- rutile-type WO₂, +1% biaxial strain parallel to (100), zero out-of-plane strain: DFT-r2SCAN average DOS within approximately ±0.2 eV of the Fermi level 0.311 states/eV per atom, average in-plane stress (tensile positive) 6.451 GPa
- Hf₂VTe₆ (C2/m, No. 12): r²SCAN+D3(BJ) a-axis lattice constant 17.78 Å, b 3.861 Å, c 8.258 Å, mass per unit volume 7.251 g/cm³, mean NN distance 2.813 Å, angle β between the conventional lattice vectors a and c 108.6 deg
- C₄H₄N₆S₂ (C2/c, No. 15): HSE06+D3(BJ) (remark: doubtful) mh* (harmonic average over directions) 7.721 m₀
- C₁₂H₂₄MnN₆O₂S₄ (P2₁/c, No. 14), pressure: 2 GPa: HSE06+D3(BJ) calculated VBM–CBM gap 4.3 eV